Simulation summary

[PBEsol] RbAlBrCl5 (P1): G_VRH = 2.32 GPa, polycrystalline Young's modulus (Hill) = 6.04 GPa, maximum zone-centre phonon frequency ω_max of the modelled cell = 498.4 cm-1, energy of mixing ΔE_mix (reference states: RbAlBr₆ and RbAlCl₆, both in space group P1) = -52.70 meV atom⁻¹, Poisson's ratio (Hill) = 0.299, longitudinal wave velocity of the polycrystalline aggregate = 1.889 km/s
[PET-OMat-S (machine-learned potential)] NaLi2AsBr6 (R-3): G_VRH = 7.25 GPa, polycrystalline Young's modulus (Hill) = 18.40 GPa, elastic constant C11 = 34.68 GPa, elastic constant C12 = 11.10 GPa, elastic constant C13 = 5.90 GPa, elastic constant C33 = 15.43 GPa
[PBEsol] Al1 Bi1 In1 P1 (P222₁): G_VRH = 24.28 GPa, polycrystalline Young's modulus (Hill) = 63.21 GPa, Poisson's ratio (Hill) = 0.301, longitudinal wave velocity of the polycrystalline aggregate = 3.897 km/s, shear sound speed (polycrystalline) = 2.078 km/s, elastic-constant Debye temperature TD = 227.1 K
[PET-OMAD-S (machine-learned potential)] ordered CdS₀.₆Te₀.₄ (C2): G_VRH = 15.23 GPa, polycrystalline Young's modulus (Hill) = 41.55 GPa, maximum zone-centre phonon frequency ω_max of the modelled cell = 275.7 cm-1, Poisson's ratio (Hill) = 0.364, longitudinal wave velocity of the polycrystalline aggregate = 3.631 km/s, shear sound speed (polycrystalline) = 1.681 km/s
[PBEsol] As3 B2 Ga2 Sb1 (Cm): G_VRH = 55.60 GPa, polycrystalline Young's modulus (Hill) = 137.4 GPa, Poisson's ratio (Hill) = 0.236, estimated Vickers hardness (empirical correlation) = 8.396 GPa, longitudinal wave velocity of the polycrystalline aggregate = 5.365 km/s, shear sound speed (polycrystalline) = 3.155 km/s
[PET-OMAD-S (machine-learned potential)] CaIrZn (Imma): G_VRH = 47.98 GPa, polycrystalline Young's modulus (Hill) = 126.0 GPa, Poisson's ratio (Hill) = 0.314, longitudinal wave velocity of the polycrystalline aggregate = 4.325 km/s, shear sound speed (polycrystalline) = 2.254 km/s, elastic-constant Debye temperature TD = 289.5 K
[PBEsol] Cd3 Se2 Te3 Zn2 (R3m): G_VRH = 17.12 GPa, polycrystalline Young's modulus (Hill) = 45.84 GPa, elastic constant C11 = 72.41 GPa, elastic constant C12 = 34.43 GPa, elastic constant C13 = 32.30 GPa, elastic constant C33 = 84.80 GPa
[PBEsol] Bi2 Mg2 O7 (C2/m): G_VRH = 24.25 GPa, polycrystalline Young's modulus (Hill) = 66.14 GPa, Poisson's ratio (Hill) = 0.364, longitudinal wave velocity of the polycrystalline aggregate = 4.383 km/s, shear sound speed (polycrystalline) = 2.029 km/s
[PET-OMAD-S (machine-learned potential)] N6 Ti2 Y3 Zr1 (C2/m): G_VRH = 146.0 GPa, polycrystalline Young's modulus (Hill) = 357.9 GPa, maximum zone-centre phonon frequency ω_max of the modelled cell = 599.8 cm-1, energy of mixing ΔE_mix (reference states: YTiN₂ and YZrN₂, both in space group R-3m) = 13.76 meV atom⁻¹, Poisson's ratio (Hill) = 0.226, longitudinal wave velocity of the polycrystalline aggregate = 8.131 km/s
[MACE-MPA-0 (machine-learned potential)] Ba1 O3 Pt1 Sr1 (C2/m): G_VRH = 42.09 GPa, polycrystalline Young's modulus (Hill) = 109.2 GPa, Poisson's ratio (Hill) = 0.297, longitudinal wave velocity of the polycrystalline aggregate = 4.368 km/s, shear sound speed (polycrystalline) = 2.345 km/s, elastic-constant Debye temperature TD = 303.7 K
[SevenNet-l3i5 (machine-learned potential)] Hg1 Se1 Te3 Zn3 (R3m): G_VRH = 16.34 GPa, polycrystalline Young's modulus (Hill) = 43.38 GPa, elastic constant C11 = 67.32 GPa, elastic constant C12 = 30.58 GPa, elastic constant C13 = 25.97 GPa, elastic constant C33 = 76.93 GPa
[PBEsol] O6 Si2 Ti1 (C2): G_VRH = 23.84 GPa, polycrystalline Young's modulus (Hill) = 50.70 GPa, maximum zone-centre phonon frequency ω_max of the modelled cell = 1093 cm-1, energy of mixing ΔE_mix (reference states: SiO₂ and TiO₂, both in space group P3221) = 5.729 meV atom⁻¹, longitudinal wave velocity of the polycrystalline aggregate = 4.521 km/s, shear sound speed (polycrystalline) = 3.086 km/s
[PET-OMAD-S (machine-learned potential)] Cd2 S3 Se3 Zn4 (P3m1): G_VRH = 24.47 GPa, polycrystalline Young's modulus (Hill) = 64.90 GPa, elastic constant C11 = 92.75 GPa, elastic constant C12 = 46.51 GPa, elastic constant C13 = 40.44 GPa, elastic constant C33 = 121.2 GPa
[PET-MAD-S 1.6+D3(BJ) (machine-learned potential)] Al4 Bi3 Ga2 P3 (P-4m2): G_VRH = 31.74 GPa, polycrystalline Young's modulus (Hill) = 80.91 GPa, elastic constant C11 = 104.5 GPa, elastic constant C12 = 28.90 GPa, elastic constant C13 = 44.70 GPa, elastic constant C33 = 92.85 GPa
[MACE-MPA-0 (machine-learned potential)] As2 Li1 Sb1 (I-42d): G_VRH = 6.02 GPa, polycrystalline Young's modulus (Hill) = 17.12 GPa, elastic constant C11 = 39.91 GPa, elastic constant C12 = 33.83 GPa, elastic constant C13 = 33.10 GPa, elastic constant C33 = 55.90 GPa
[SevenNet-0+D3(BJ) (machine-learned potential)] Be2 Cd3 Hg1 Te6 (P3m1): G_VRH = 10.57 GPa, polycrystalline Young's modulus (Hill) = 29.48 GPa, elastic constant C11 = 59.90 GPa, elastic constant C12 = 36.93 GPa, elastic constant C13 = 36.41 GPa, elastic constant C33 = 86.95 GPa